Computed values

Pb2SnHgSe4 (#10) by MACE-MPA-0 (machine-learned potential) -> volume 28 Å³ per atom
Ta3Fe (Pm-3n) by HSE06 -> volume 16 Å³ per atom